Computed values

Within HSE06, Ga2Bi2Se5 (P-3m1) (remark: doubtful: it includes the strain energy of another functional's geometry) is found to have a formation energy of -0.36 eV per atom.
In4Ta2O11 (P-1) was studied in PBEsol, where its formation energy equals -2.09 eV per atom.
Within PBEsol, MgSnPBi (I2_12_12_1) is found to have a formation energy of -0.10 eV per atom.
Within r²SCAN+rVV10, Ru8Ge (I4/mmm) (remark: doubtful: it includes the strain energy of another functional's geometry) is found to have a formation energy of 0.06 eV per atom.
Within r²SCAN+rVV10, Hf2TiSe6 (C2/m) (remark: doubtful: it includes the strain energy of another functional's geometry) is found to have a formation energy of -1.46 eV per atom.
Within rev-vdW-DF2, MnV2S6 (C2/m) is found to have a formation energy of -0.92 eV per atom.
Within HSE06, CrGa (Fd-3m) is found to have a formation energy of -0.01 eV per atom.
Within RPA@r²SCAN, LiTaO2 (P6_3/mmc) (remark: doubtful: it includes the strain energy of another functional's geometry) is found to have a formation energy of -2.58 eV per atom.
CsEuTe2 (P63/mmc) was studied in PBEsol, where its formation energy equals -1.25 eV per atom.
Within PBEsol, WCoPt2 (P4/mmm) (remark: not the ground state) is found to have a formation energy of -0.07 eV per atom.
Within r²SCAN, Cu2HgGeS2Te2 (C2) is found to have a formation energy of -0.24 eV per atom.
Within OFR2, FeCo4Ga5 (P4/mmm) (remark: doubtful: it includes the strain energy of another functional's geometry) is found to have a formation energy of -0.23 eV per atom.
Within r²SCAN, Ca2HfSe4 (P2_1/m) is found to have a formation energy of -1.81 eV per atom.
Within PET-OMat-S (machine-learned potential), HfTiW2Si4 (Pmmm) is found to have a formation energy of -0.18 eV per atom.
V2MoWS8 (Pmm2) was studied in PET-OMAD-S (machine-learned potential) (remark: doubtful: it includes the strain energy of another functional's geometry), where its formation energy equals -0.97 eV per atom.
SnSe2 (P6_3/mmc) was studied in rVV10, where its formation energy equals -0.14 eV per atom. Measurements on SnSe2 (P-3m1) find a formation enthalpy of -0.4308 eV/atom (298 K).
Na2CaGe (Fm-3m) was studied in vdW-DF-C09, where its formation energy equals -0.16 eV per atom.
orthorhombic CsPbBr3 was studied in r²SCAN (remark: doubtful: it includes the strain energy of another functional's geometry), where its formation energy equals -1.62 eV per atom.
Within rev-vdW-DF2, Ga5Al3Te3Se5 (P3m1) is found to have a formation energy of -0.50 eV per atom.
Ni2In-type CaH2 (P6_3/mmc) (started as Cmcm) was studied in RPA@r²SCAN, where its formation energy equals -0.56 eV per atom. When CaH2 (Pnma) is measured, the formation enthalpy is -189 kJ/mol (298.15 K).
Within PBEsol, BaInSn4 (Immm) is found to have a formation energy of -0.36 eV per atom.
In5BP6 (C2/m) was studied in AM05, where its formation energy equals 0.15 eV per atom.
Within PBEsol, V3Pd (Pm-3m) is found to have a formation energy of 0.01 eV per atom.
Within LDA, cubic ScPb2TaO6 (Fm-3m) (remark: doubtful: it includes the strain energy of another functional's geometry) is found to have a formation energy of -2.65 eV per atom.